Computed values

formula; space group; case; theory; remark; work function φ [eV]
HfPt₂Si₂; I4/mmm; (100) slab, thickness t = 3.9 Å; vdW-DF-C09; -; 4.61
HfTa2C2; Immm; (010) surface, 6.5 Å film; DFT-PBEsol; -; 3.78
Ta₂CS₂; -; neutral S-site vacancy (V_S) in a sheet, 35 atoms per supercell; DFT-r2SCAN; doubtful; 5.46
Sc2Cu2Sn; Cmmm; (110) surface, 15.8 Å film; HISS; -; 3.28
TiTe₅; Cmcm; isolated sheet, 1 layer thick; DFT (LDA); doubtful; 4.67
HfRuFeGa; F-43m; (110) surface, 8.6 Å film; DFT-HSE06; -; 4.26
VNi2Al; P4/mmm; (110) surface, 7.5 Å film; DFT-HSE06; doubtful: the cells may be in different spin or electronic states, so their differences needn't come from the stated change; 4.55
BaRuIrAs₂; -; thin (100)-oriented layer, approximately 8 Å thick, with Rh on the outermost Ru sites; DFT-r2SCAN; -; 4.01
ZrNbAlC; P6̄m2; (112̄0) slab, thickness t = 7.9 Å; DFT (LDA); -; 3.11
WIr; P4/mmm; (110) slab, thickness t = 7.8 Å; GAM; -; 4.68
Ir₂MnTe₆; -; thin (010)-oriented layer, ~8 Å thick, indexed on the ordered crystal's axes, outermost Ir replaced by Rh; DFT (LDA); -; 4.83
TaPt; P4/mmm; (110) slab, thickness t = 9.9 Å; DFT-PBEsol; -; 4.60
Nb₄B₂SnS; P6̄m2; (112̄0) slab, thickness t = 4.9 Å; DFT-r2SCAN; -; 4.07
V₅Ru₆Zn; Cmmm; (010) slab, thickness t = 12.6 Å; SG4; -; 4.78
ZnIr₂Sn₂; P3̄m1; (101̄1) slab, thickness t = 12.4 Å; r2SCAN+rVV10; -; 4.72
CaPt₂AlGe; P4/nmm; (100) slab, thickness t = 4.1 Å; DFT-PBEsol; -; 3.69
ErAu2In; Fm-3m; (110) surface, 4.9 Å film; DFT-r2SCAN; doubtful: this method may have relaxed the cell to another structure than the given one; 3.80
Zr₃AlN; -; thin (110)-oriented layer, approximately 10 Å thick, with Zn on the outermost Al sites; DFT-PBEsol; -; 3.23
CuSnBiTe₃; P2₁/m; (100) slab, thickness t = 9.0 Å; BEEF-vdW; -; 4.51
Zr6Mn7; R-3m; (10-11) surface, 4.2 Å film; DFT-PBEsol; -; 3.41
δ-TiH₂; -; (111) slab, thickness t = 12.6 Å; DFT (LDA); -; 4.50
YAsS; Pnma; (010) surface, 5.7 Å film; DFT-PBEsol; -; 4.65
Zr₃CuAl₃Si₂; P6̄2m; (101̄0) slab, thickness t = 17.4 Å; DFT (LDA); -; 3.80
Hf4C2AsSe; P-6m2; (11-20) surface, 6.8 Å film; DFT-PBEsol; -; 3.90
Ni₃Si₄; R3̄m; (101̄1) slab, thickness t = 9.3 Å; DFT-PBEsol; -; 4.91
V2Mn3Al; P4/mmm; (101) surface, 8.2 Å film; DFT-r2SCAN; doubtful; 3.42
WCr₂; -; thin (001)-oriented layer, approximately 13 Å thick, with Mo on the outermost Cr sites; MS1; -; 4.00
LaZrTe3; C2/m; (100) surface, 12.6 Å film; N12; -; 3.52
TaSnSe₂; P6₃/mmc; (112̄0) slab, thickness t = 5.1 Å; DFT-r2SCAN; -; 4.70
NbAuAl; I4mm; (100) surface, 8.9 Å film; DFT-HSE06; -; 3.85
V₄NiGa; Cmmm; (100) slab, thickness t = 7.8 Å; MVS; -; 4.64
Ca3Sn; P63/mmc; (10-10) surface, 12.3 Å film; DFT-r2SCAN; -; 2.94